- InGa3Al2P6 in C2: WC calculated band-gap energy 1.47 eV